Simulation summary

Q: What does optB88-vdW give for K₂RbBiCl₆ (No. 225) (at 3 GPa)?
A: The volume is 33 Å3/atom.

Q: What does PBE+D4 give for NaAlTe₂ (No. 140) (+4.5% uniaxial strain along [100])?
A: The volume is 28 Å3/atom.

Task: estimate the PET-OMAD-S+D3(BJ) (machine-learned potential) result for Cu₃AgI₄ (No. 215).
Answer: volume 27 Å3/atom

Q: What does PBEsol give for IrPt3Ni4Si8 (Pm) (-0.8% uniaxial strain along [100])?
A: The longest Si bond length in the first coordination shell is 2.856 Å and the mean lateral strain ε_lat is 0.233 %.